Calculated properties

crystal & space group & system & method & remark & result \\
\hline
In2AsBi & P4mm & sheet, 2 layers & rev-vdW-DF2 & - & energy of cleavage 0.67 J m⁻² \\
Ge4S7Se & R3m & neutral missing Ge atom (next to 6 S), 24-atom simulation cell & PBE+D3(BJ) & doubtful: the moment doesn't fit the electron count, so bands are partly filled on this k-mesh & total magnetization of the cell 1.859 Bohr magnetons; maximum local spin moment 0.286 Bohr magnetons \\
Pb2Sn2Se3S & - & sheet & PW91 & - & calculated VBM–CBM gap 1.08 eV \\
Cd2Zn2PbGeO8 & Pmm2 & - & r²SCAN & - & highest Γ-point phonon frequency of the simulation cell 725.4 cm^-1 \\
LiMnVO4 & Cmcm & - & LDA & not the ground state; doubtful: it includes the strain energy of another functional's geometry & heat of formation -2.47 eV per atom \\
β-NaBH4 & P4_2/nmc & neutral missing Na atom, 24-atom simulation cell & PBE0@PBE & - & calculated width of the largest electronic gap close to EF 3.846 eV; calculated energy separation between the highest filled and lowest empty states 2.862 eV; total magnetization of the cell 1 Bohr magnetons; maximum local spin moment 0.075 Bohr magnetons \\
Al5P4As & I-4 & (100) surface, 4.4 Å film & PBE & - & mean nearest-neighbor separation 2.306 Å; film thickness measured between the outermost atomic centers 3.556 Å; minimum nearest-neighbour distance 2.244 Å \\
Y2LuScO6 & R3 & - & PBEsol & - & heat of formation -3.57 eV per atom \\
TeSe5 & P1 & neutral Se-on-Te antisite, 30-atom cell, Te-rich & MACE-MPA-0 (machine-learned potential) & doubtful: it relaxed to a cell whose proportions differ from the given one's by over 8% & defect formation enthalpy ΔHf 0.03 eV \\
Ag6AsPS8 & Pm & - & MACE-MPA-0 (machine-learned potential) & - & vt (polycrystal) 1.635 km s⁻¹; Debye temperature from elastic constants 193.6 K \\
ZrTiP2Cl2 & Pmm2 & sheet, 1L nanosheet & PBE+D3(BJ) & - & energy of cleavage 0.32 J m⁻² \\
PbSnSTe & R3m & - & r²SCAN & doubtful: it includes the strain energy of another functional's geometry & heat of formation -0.45 eV per atom \\
TaSiC2 & P3m1 & (11-20) facet, slab thickness = 8.0 Å & PBE & - & workfunction 3.93 eV \\
CoAgAl4 & R-3m & - & PBE & - & heat of formation -0.18 eV per atom \\
TaMoN2 & Pmm2 & - & PBE & - & a-axis length 2.872 Å; unit cell dimension b 2.914 Å; c 5.043 Å \\
TiPtSi2 & Pmn2_1 & (010) facet, slab thickness = 5.5 Å & PBEsol & - & mean nearest-neighbor separation 2.489 Å; film thickness measured between the outermost atomic centers 4.088 Å; minimum nearest-neighbour distance 2.422 Å \\
BN & Fmm2 & neutral missing B atom, supercell size: 24 atoms, chemical potential limit: N-rich & rev-vdW-DF2 & - & defect formation enthalpy ΔHf 7.26 eV \\
PbSi7 & R3m & - & PBEsol & - & atomic volume 22.0 Å3/atom \\
BeCdSn2P4 & I-4 & substitutional Sb on the Sn site (site 1 of 2), 1 of 8 replaced & PET-OMat-S (machine-learned potential) & - & ΔE_sub 0.98 eV \\
GeSiN2O & P2_1 & (100) facet, slab thickness = 4.8 Å & PBE+D3(BJ) & - & valence band maximum below the vacuum level 6.84 eV \\
baddeleyite-type HfO2 & - & (010) facet, slab thickness = 5.2 Å & AM05 & - & valence band maximum below the vacuum level 3.67 eV \\
ScTaS6 & Pm & neutral missing S atom (site 6 of 6), 32-atom simulation cell & r²SCAN+D3(BJ) & - & average outward displacement of the defect's nearest neighbors 0.106 Å; largest displacement of a host atom 0.120 Å \\
ilmenite ZnSnO3 & - & (10-11) facet, slab thickness = 8.8 Å & PBE & - & mean nearest-neighbor separation 2.010 Å; film thickness measured between the outermost atomic centers 8.770 Å; minimum nearest-neighbour distance 1.930 Å \\
CuBr2 & C2/m & sheet, 1 layer & PET-OMAD-S (machine-learned potential) & doubtful: it includes the strain energy of another functional's geometry & heat of formation -0.39 eV per atom \\